tetragonal Ba3SnTi2O9 (P4/mmm) was studied in PBE, where its CBM effective mass equals 0.67 mₑ. Experimentally, unstrained AgBr (rocksalt, Fm-3m) has an electron mass of 0.288 m_e (polaron mass, cyclotron resonance). Within PBE, zinc-blende AgBr (+0.5% equibiaxial strain in (001)) is found to have a CBM effective mass of 0.21 mₑ. monoclinic HfSi5N8 (Pm) was studied in PBE, where its CBM effective mass equals 0.96 mₑ. La2ScAlO6 (R-3) (+1% uniaxial strain along [1-100]) was studied in PBEsol, where its CBM effective mass equals 0.94 mₑ. CdZnIn4O8 (F-43m) (-0.75% uniaxial strain along [001]) was studied in PBEsol, where its CBM effective mass equals 0.15 mₑ. hexagonal PbZnSe2 (P-6m2) was studied in PBEsol (remark: doubtful: the gap is so narrow that the bands may be inverted), where its CBM effective mass equals 0.11 mₑ. orthorhombic MgCdGa2Al2O8 (Imm2) was studied in MS2, where its CBM effective mass equals 0.29 mₑ. orthorhombic TaNbV2O10 (Amm2) was studied in PW91 (remark: doubtful), where its CBM effective mass equals 1.12 mₑ. orthorhombic Sr2HfTiO6 (Pmm2) was studied in r2SCAN, where its CBM effective mass equals 1.70 mₑ. Within PBE, orthorhombic Pb2STe (Pmm2) (biaxially strained by +3% in the (100) plane, cell otherwise fixed) is found to have a CBM effective mass of 0.15 mₑ. Within PBE, orthorhombic TiWO5 (Pmn21) is found to have a CBM effective mass of 0.75 mₑ. tetragonal SnSi4Ge5 (I-4) (-1% [001] uniaxial strain) was studied in PBEsol, where its CBM effective mass equals 0.26 mₑ. Within WC, trigonal Zn2MgBr6 (P-3m1) (remark: doubtful: it relaxed to a cell whose proportions differ from the given one's by over 8%) is found to have a CBM effective mass of 0.24 mₑ. Within PBEsol, Zn2SSe (P3m1) (+1.6% biaxial strain in the (0001) plane) is found to have a CBM effective mass of 0.13 mₑ. An ultrathin sheet of CuAlTe2 (uniaxial strain of +6% in the sheet plane, transverse to the shortest primitive vector, no Poisson relaxation) was studied in PW91, where its CBM effective mass equals 0.20 mₑ. tetragonal YSi2NbO8 (I-4m2) was studied in PBE (remark: doubtful), where its CBM effective mass equals 2.32 mₑ. tetragonal GaAlP2 (P-4m2) (-0.5% equibiaxial strain in (001)) was studied in PBE, where its CBM effective mass equals 0.49 mₑ. Within PBE, orthorhombic Hf3TiO8 (Immm) (+2.25% equibiaxial strain in (001)) (remark: doubtful) is found to have a CBM effective mass of 1.53 mₑ. An ultrathin sheet of In6Se5S (uniaxial strain of +1% parallel to the shortest primitive vector) was studied in r2SCAN, where its CBM effective mass equals 0.20 mₑ. Within LDA, an ultrathin sheet of MoSSe is found to have a CBM effective mass of 0.49 mₑ. Measurements on SiO2 (amorphous) find an electron mass of 0.5 m_e (film, tunnelling effective mass, thermally grown thin oxide, Fowler-Nordheim tunnelling). Within r2SCAN, moganite (SiO2) (ε = +2% along [001], all other strain components zero) is found to have a CBM effective mass of 0.50 mₑ. Within PBE+D3(BJ), Mo4SSe7 (Cm) (remark: doubtful) is found to have a CBM effective mass of 0.53 mₑ. tetragonal La2CrO6 (I-42m) (-1.5% equibiaxial strain in (001)) was studied in PBEsol (remark: doubtful), where its CBM effective mass equals 1.42 mₑ. Within PBEsol, Bi2FeAlO6 (R3) (+2% biaxial strain in the (0001) plane) (remark: not the ground state; doubtful: two programs disagree under PBEsol) is found to have a CBM effective mass of 4.66 mₑ. YNbO4 (P21/c) (-0.5% biaxial strain in the (100) plane) was studied in LDA (remark: doubtful), where its CBM effective mass equals 0.62 mₑ. rhombohedral MgCdSnGeO6 (R3) (+2% [1-100] uniaxial strain) was studied in PBEsol, where its CBM effective mass equals 0.22 mₑ. Within PBEsol, orthorhombic Si2As2O (Cmc21) (-0.75% equibiaxial strain in (100)) is found to have a CBM effective mass of 0.37 mₑ. monoclinic WSSe (Cm) (biaxially strained by +1.6% in the (100) plane, cell otherwise fixed) was studied in LDA, where its CBM effective mass equals 0.48 mₑ. monoclinic Ga5AlP5As (Cm) (1 GPa) was studied in LDA (remark: doubtful), where its CBM effective mass equals 0.24 mₑ. Within RPBE, an ultrathin sheet of In2SbF is found to have a CBM effective mass of 0.05 mₑ. rhombohedral Al2CS (R3m) was studied in PBEsol, where its CBM effective mass equals 0.32 mₑ. monoclinic Bi5Sb3Te12 (Pm) was studied in r2SCAN, where its CBM effective mass equals 0.28 mₑ.